Relaxed structures from a DFT study of perovskite SrZrO3 with 2 Ga for Zr and 1 O vacancy in 8 formula units; lowest arrangement found, stress-free

They can include metastable forms, forms that only their symmetry keeps from distorting, and reference structures, such as a clean host or a free molecule. Many lattices were held, and may come from another functional. Learned potentials proposed many of the starting structures, and made any amorphous part.

A crystal, started in the perovskite structure (Ga2Sr8Zr6O23), relaxed in PBEsol with the lattice free:
{"group": "Amm2", "cell": {"a": 8.101, "b": 11.408, "c": 11.425}, "sites": [["Ga", "4c", 0.2291, 0, 0.7465], ["O", "2a", 0, 0, 0.1968], ["O", "2a", 0, 0, 0.7289], ["O", "2b", 0.5, 0, 0.2963], ["O", "4d", 0, 0.2308, 0.0319], ["O", "4e", 0.5, 0.2256, 0.4628], ["O", "8f", 0.1914, 0.1264, 0.3732], ["O", "8f", 0.2521, 0.1191, 0.8703], ["O", "8f", 0.2832, 0.1203, 0.6301], ["O", "8f", 0.3058, 0.1263, 0.125], ["Sr", "2a", 0, 0, 0.5007], ["Sr", "2a", 0, 0, 0.9831], ["Sr", "2b", 0.5, 0, 0.5111], ["Sr", "2b", 0.5, 0, 0.9997], ["Sr", "4d", 0, 0.2449, 0.7512], ["Sr", "4e", 0.5, 0.2493, 0.7474], ["Zr", "4c", 0.2484, 0, 0.2491], ["Zr", "8f", 0.2535, 0.2494, 0.4993]]}

A crystal, started in the perovskite structure (Ga2Sr8Zr6O23), relaxed in r2SCAN+rVV10 with the lattice free:
{"group": "Amm2", "cell": {"a": 8.11, "b": 11.43, "c": 11.448}, "sites": [["Ga", "4c", 0.2292, 0, 0.747], ["O", "2a", 0, 0, 0.1971], ["O", "2a", 0, 0, 0.7344], ["O", "2b", 0.5, 0, 0.296], ["O", "4d", 0, 0.2297, 0.0298], ["O", "4e", 0.5, 0.2245, 0.4645], ["O", "8f", 0.1923, 0.1265, 0.3731], ["O", "8f", 0.2562, 0.1189, 0.8695], ["O", "8f", 0.2794, 0.1197, 0.6301], ["O", "8f", 0.3046, 0.1266, 0.1249], ["Sr", "2a", 0, 0, 0.5027], ["Sr", "2a", 0, 0, 0.9827], ["Sr", "2b", 0.5, 0, 0.5111], ["Sr", "2b", 0.5, 0, 0.9974], ["Sr", "4d", 0, 0.2448, 0.7504], ["Sr", "4e", 0.5, 0.2486, 0.748], ["Zr", "4c", 0.2485, 0, 0.249], ["Zr", "8f", 0.2536, 0.2494, 0.4991]]}

A crystal, started in the perovskite structure (Ga2Sr8Zr6O23), relaxed in LDA with the lattice free:
{"group": "Amm2", "cell": {"a": 8.022, "b": 11.303, "c": 11.329}, "sites": [["Ga", "4c", 0.2297, 0, 0.7467], ["O", "2a", 0, 0, 0.1948], ["O", "2a", 0, 0, 0.7306], ["O", "2b", 0.5, 0, 0.298], ["O", "4d", 0, 0.2291, 0.0326], ["O", "4e", 0.5, 0.2233, 0.4618], ["O", "8f", 0.1887, 0.1265, 0.3731], ["O", "8f", 0.2536, 0.1189, 0.87], ["O", "8f", 0.2826, 0.1201, 0.6304], ["O", "8f", 0.3083, 0.1264, 0.125], ["Sr", "2a", 0, 0, 0.5014], ["Sr", "2a", 0, 0, 0.9818], ["Sr", "2b", 0.5, 0, 0.5119], ["Sr", "2b", 0.5, 0, 0.9988], ["Sr", "4d", 0, 0.2444, 0.7511], ["Sr", "4e", 0.5, 0.2488, 0.7476], ["Zr", "4c", 0.2484, 0, 0.249], ["Zr", "8f", 0.2536, 0.2493, 0.4993]]}
